Compound & Case & Functional & Remark & Energy of the transition state relative to the gas-phase reactant [eV] \\
\hline
HCHO(a) → HCO(a) + H(a) on Ru(0001) precovered with 1.3 2,4-dimethylpentadienyl/nm² & 1.59 nm² cell, dmpd: 2,4-dimethylpentadienyl & RPBE//rev-vdW-DF2 & any barrier to entering the layer is left out & -0.35 \\